compound  space group  system  functional  remark  result
monoclinic InSiTe$_{2}$S  C2  at a pressure of 2 GPa  r²SCAN+D3(BJ)  -  softest optical mode frequency at q = 0 (negative if unstable) 39.31 cm⁻¹
RhNaCs₂F₆  Fm3̄m  +4.5% biaxial strain parallel to (001)  DFT (PBEsol)  -  softest optical mode frequency at q = 0 (negative if unstable) 59.94 cm⁻¹; ⟨ε$_{∞}$⟩ 2.543; static refractive index n(0) averaged over directions 1.595; birefringence (n$_{e}$ − n$_{o}$) -0.007
triclinic AgBi$_{3}$Se$_{6}$  P$\bar{1}$  -  r2SCAN meta-GGA  -  softest optical mode frequency at q = 0 (negative if unstable) 21.98 cm⁻¹
tetragonal ScRh$_{2}$Pt  P4/mmm  -  BEEF-vdW  -  softest optical mode frequency at q = 0 (negative if unstable) 141.0 cm⁻¹
chalcopyrite AgGaSe2  I-42d  -  DFT (PBEsol)  -  softest optical mode frequency at q = 0 (negative if unstable) 24.66 cm⁻¹
rhombohedral NaScBi$_{2}$O$_{6}$  R3  biaxial ε$_{∥}$ = -3%, (0001) plane  r2SCAN meta-GGA  -  softest optical mode frequency at q = 0 (negative if unstable) 108.6 cm⁻¹; ⟨ε$_{∞}$⟩ 5.564; static refractive index n(0) averaged over directions 2.359
monoclinic Rb$_{4}$RuO$_{4}$  C2/m  shear strain of +2.25% between the [100] and [010] directions  DFT (PBEsol)  -  softest optical mode frequency at q = 0 (negative if unstable) 73.23 cm⁻¹
orthorhombic FeCoB$_{2}$  Imm2  -  r2SCAN meta-GGA  -  softest optical mode frequency at q = 0 (negative if unstable) 245.0 cm⁻¹
monoclinic LaHSe$_{2}$  P2$_{1}$/m  -  r2SCAN meta-GGA  -  softest optical mode frequency at q = 0 (negative if unstable) 49.57 cm⁻¹; ⟨ε$_{∞}$⟩ 5.668; static refractive index n(0) averaged over directions 2.381
rhombohedral In$_{4}$Ga$_{3}$N$_{7}$  R3m  -  r2SCAN meta-GGA  -  softest optical mode frequency at q = 0 (negative if unstable) 42.96 cm⁻¹; average κ$_{L}$ at 300 K 49.18 W/m-K; 300 K lattice thermal conductivity (LTC) transverse to the c axis 56.42 W/m-K; lattice thermal conductivity parallel to c (300 K) 34.70 W/m-K; mean phonon thermal conductivity κ$_{ph}$ at 300 K, excluding phonon-isotope scattering 50.79 W/m-K
rutile VO$_{2}$  P4$_{2}$/mnm  -  r2SCAN meta-GGA  doubtful  softest optical mode frequency at q = 0 (negative if unstable) -292.3 cm⁻¹
rhombohedral LuTiN$_{2}$  R$\bar{3}$m  -  HSE03  -  softest optical mode frequency at q = 0 (negative if unstable) 165.8 cm⁻¹
tetragonal HfTiN$_{2}$S  I4mm  -  r2SCAN meta-GGA  -  softest optical mode frequency at q = 0 (negative if unstable) 62.10 cm⁻¹
orthorhombic Ge$_{2}$SiN$_{4}$  Imma  biaxial ε$_{∥}$ = -1.5%, (001) plane  r2SCAN meta-GGA  -  softest optical mode frequency at q = 0 (negative if unstable) 177.7 cm⁻¹; average κ$_{L}$ at 300 K 65.64 W/m-K; mean phonon thermal conductivity κ$_{ph}$ at 300 K, excluding phonon-isotope scattering 70.78 W/m-K
cubic Ca$_{3}$PBr$_{3}$  Pm$\bar{3}$m  under uniaxial strain of -0.5% in the [001] direction  DFT-LDA  -  softest optical mode frequency at q = 0 (negative if unstable) 34.86 cm⁻¹
cubic Mo$_{6}$PtAg  Pm$\bar{3}$  -  DFT (PBEsol)  -  softest optical mode frequency at q = 0 (negative if unstable) 98.09 cm⁻¹; λ$_{ep}$ 0.743; conduction-electron mean free path at 300 K 2.676 nm